Simulation summary

Compound  Symmetry  System  Method  Remark  Result
ZrSi  Cmcm  0.2 at.% excess Zr  PBEsol + transition-state theory with r2SCAN vibrations  the same calculation in r2SCAN missed its lab check on diffusion in compounds; a lower path may exist  Ea(Zr, ∥ c, 300 °C) for net transport, non-tracer 2.53 eV; base-10 logarithm of the net-transport diffusion coefficient of zirconium along [001], as distinct from its tracer value, in cm²/s at 100 °C -38.0; base-10 logarithm of the net-transport diffusion coefficient of zirconium along [001], as distinct from its tracer value, in cm²/s at 300 °C -26.0; base-10 logarithm of the net-transport diffusion coefficient of zirconium along [001], as distinct from its tracer value, in cm²/s at 400 °C -22.7
dizirconium silicide (Zr2Si)  I4/mcm  off-stoichiometric, +0.2 at.% Si  PBEsol + transition-state theory with r2SCAN vibrations  the same calculation in r2SCAN missed its lab check on diffusion in compounds; a lower path may exist  Ea of Zr net-transport diffusivity (not tracer) at 300 °C, ⊥ c 4.70 eV; log10 of the mass-transport (not tracer) diffusion coefficient of Zr in cm²/s at 100 °C in the basal plane -64.6; log10 of the mass-transport (not tracer) diffusion coefficient of Zr in cm²/s at 300 °C in the basal plane -42.5; log10 of the mass-transport (not tracer) diffusion coefficient of Zr in cm²/s at 400 °C in the basal plane -36.4